We ran HISS on TiRuFeGe in F-43m and found that its calculated electronic band gap is 1.7 eV.
We ran HSEsol on CdPbGe₂P₄ in I4̄, No. 82 and found that its calculated electronic band gap is 0.0 eV.
We ran HSEsol on HfPtSe3Te in P3m1 (+1.5% biaxial strain in the (0001) plane, other dimensions held) and found that its calculated electronic band gap is 0.4 eV.
We ran DFT (LDA) on D022 titanium trialuminide and found that its calculated electronic band gap is 0.0 eV. Measurements on TiAl3 (phase not stated) find a band gap of 0 eV (metallic, no gap).
When NaLi₂P in Fm3̄m, No. 225 is calculated with hybrid DFT (HSE06), the calculated electronic band gap is 2.1 eV.
When YV₂Ge₂ in I4/mmm, No. 139 is calculated with HSE12s, the calculated electronic band gap is 0.0 eV.
When ScGe in Cmcm (+0.8% biaxial strain in the (001) plane) is calculated with hybrid DFT (HSE06), the calculated electronic band gap is 0.0 eV.
When TiTa₃Si₂ in Fmm2, No. 42 (+0.5% equibiaxial strain in (001)) is calculated with hybrid DFT (HSE06), the calculated electronic band gap is 0.0 eV.
We ran r2SCAN+rVV10 on CdI2-type silicon disulfide (sheared by +1.2% between the [112̄0] and [0001] axes) and found that its calculated electronic band gap is 1.7 eV.
We ran hybrid DFT (HSE06) on ScCu₄Sn in F4̄3m, No. 216 and found that its calculated electronic band gap is 0.0 eV.
We ran DFT-PBEsol on Al₅P₃Sb₂ in R3m, No. 160 (remark: doubtful: the gap is so narrow that the bands may be crossed or inverted) and found that its calculated electronic band gap is 0.1 eV.
When ferroelectric LiNbO3 in R3c (+1% biaxial strain in the (11-20) plane) is calculated with GW (G0W0 from HSE06), the calculated electronic band gap is 5.7 eV. Experimentally, unstrained LiNbO3 (ferroelectric, R3c) has an optical gap of 3.78 eV (direct, optical absorption).